Calculated properties

Crystal & Case & Functional & Remark & Arrhenius Ea of the reaction from the adsorbed state at 250 °C [eV] & lg(k/s⁻¹) for the reaction starting from the adsorbed state, 250 °C & lg(k_rev/s⁻¹), T = 250 °C & log10 of the probability of reaction per gas-surface collision at 250 °C \\
\hline
methylated amorphous SiO2 (a model of SiOCH), with 2.8 Si-CH3 and 1.4 OH per nm² & reaction O-H* + SiMe2(nOct)(NMe2) → O-SiMe2(nOct)* + HNMe2 (SiMe2(nOct)(NMe2) = (dimethylamino)dimethyl(octyl)silane), 2.90 nm² cell, gas at 10 Pa & transition-state theory on optB88-vdW//r2SCAN+rVV10 & r2SCAN+rVV10 missed its lab check on sticking probabilities; one patch of a glass that a learned potential made; the slab may have a lower form & 0.67 & 5.2 & -1.0 & -3.0 \\